rhombohedral Cs2Pb2S3 (R-3m, No. 166) by r2SCAN+rVV10 → net magnetization 0.0 μ_B/atom